crystal; case; functional; remark; stable charge state for EF from EV to EC in In0.5Ga0.5As [e]
a regular As-As bond near the interface of Al2O3 on As-terminated In0.5Ga0.5As(001); 1.2 Å into the In0.5Ga0.5As from interface 1, the upper As-terminated (001) face of In0.5Ga0.5As against Al2O3, at a site bonded to 1 As + 1 Ga + 1 In; TASK; "one site in one model; shallow levels aren't counted"; 0.00